ωB97M-V/C-PCM//B3LYP-D4 run on the aqueous oxidation of the Si-Si bond of SiH2(OH)-SiH3 (a cluster model of silicon) by H2O2, 3 further explicit waters, etchant at 1 mol/L, multistep oxidation (remark: this method missed its lab check) finished: G(product complex) − G(separated reactants) at 25 °C = -524.6 kJ/mol
PBE0-D3(BJ)/SMD//B3LYP-D4 run on aqueous-phase Ge-O bond scission by H3PO4 in the SiGe oxide model cluster Ge(OH)2F-OSiH3, 3 extra explicit H2O, [etchant] = 1 M, associative pathway (remark: this method missed its lab check) finished: G(product complex) − G(separated reactants) at 25 °C = 18.8 kJ/mol
r²SCAN-D4/SMD//B3LYP-D4 run on the aqueous cleavage of the W-O bond of WO2(OH)-OWO2OH (a cluster model of WO3) by H2O2 (keeping its O-O bond), 3 further explicit waters, etchant at 1 mol/L, a path on which the metal first binds the new group (remark: this method missed its lab check; includes the metal's uptake of water; the metal may hold too few waters; forms with a further bridge, which can be much lower, were left out) finished: G(product complex) − G(separated reactants) at 25 °C = -27.2 kJ/mol
ωB97M-V/C-PCM//B3LYP-D4 run on aqueous oxidation of the Si-As bond of Si(OH)3-AsH2 (a cluster model of arsenic-doped silicon) by peracetic acid, 1 M etchant, +3 explicit H2O, multi-step oxidation (remark: this method missed its lab check) finished: G(product complex) − G(separated reactants) at 25 °C = -381.0 kJ/mol
ωB97M-V/SMD//B3LYP-D4 run on HF-mediated Ti–O bond scission in the TiO2 model cluster Ti(OH)2F-OTi(OH)3 in water, with 3 extra explicit water molecules and 1 M etchant, route where the new group first attaches to the metal (remark: this method missed its lab check; includes the metal's uptake of water; the metal may hold too few waters; forms with a further bridge, which can be much lower, were left out) finished: G(product complex) − G(separated reactants) at 25 °C = -7.4 kJ/mol
ωB97M-V/SMD//B3LYP-D4 run on breaking of the Ge-H bond by aqueous OH⁻ in germanium modeled as the cluster Ge(GeH3)(OH)2-H, 3 extra explicit H2O, [etchant] = 1 M, associative pathway (remark: this method missed its lab check) finished: G(product complex) − G(separated reactants) at 25 °C = -8.1 kJ/mol
r²SCAN-D4/SMD//B3LYP-D4 run on aqueous cleavage of the Al-O bond of Al(OH)2(H2O)-OSi(OH)3 (a cluster model of a silicate of Al) by HO2⁻ (keeping its O-O bond), with 3 extra explicit water molecules and 1 M etchant, route where the new group first attaches to the metal (remark: this method missed its lab check; includes the metal's uptake of water; the metal may hold too few waters; forms with a further bridge, which can be much lower, were left out) finished: G(product complex) − G(separated reactants) at 25 °C = -47.5 kJ/mol
LC-ωPBE-D3(BJ)/SMD//B3LYP-D4 run on the aqueous cleavage of the Si-N bond of SiH(NH2)2-NHSiH3 (a cluster model of hydrogen-rich nitride or polysilazane) by water (helped by H3PO4), 3 further explicit waters, etchant at 1 mol/L, associative path (remark: this method missed its lab check) finished: G(product complex) − G(separated reactants) at 25 °C = -102.1 kJ/mol
r²SCAN-D4/SMD//B3LYP-D4 run on HF-mediated Ge–O bond scission in the GeO2 model cluster GeCl(OH)2-OGeH3 in water, 3 extra explicit H2O, [etchant] = 1 M, associative pathway (remark: this method missed its lab check) finished: G(product complex) − G(separated reactants) at 25 °C = 2.7 kJ/mol
ωB97M-V/C-PCM//B3LYP-D4 run on Si-Si bond-breaking attack of OH⁻(aq) on the Si(SiH3)2(OH)-SiH3 cluster model of silicon, 3 extra explicit H2O, [etchant] = 1 M, associative pathway (remark: this method missed its lab check) finished: G(product complex) − G(separated reactants) at 25 °C = -98.6 kJ/mol
LC-ωPBE-D3(BJ)/SMD//B3LYP-D4 run on HBr-mediated In–As bond scission in the InAs model cluster In(OH)2(H2O)-AsH2 in water, 3 additional explicit water molecules, 1 M preassociated etchant, incoming ligand binds to the metal first (remark: this method missed its lab check; includes the metal's uptake of water; the metal may hold too few waters) finished: G(product complex) − G(separated reactants) at 25 °C = -23.8 kJ/mol
PBE0-D3(BJ)/SMD//B3LYP-D4 run on reaction of Si(NH2)2F-NH2 (SiN cluster model) with liquid water to break the Si-N bond, 3 additional explicit water molecules, pure water, associative mechanism (remark: this method missed its lab check) finished: G(product complex) − G(separated reactants) at 25 °C = -70.1 kJ/mol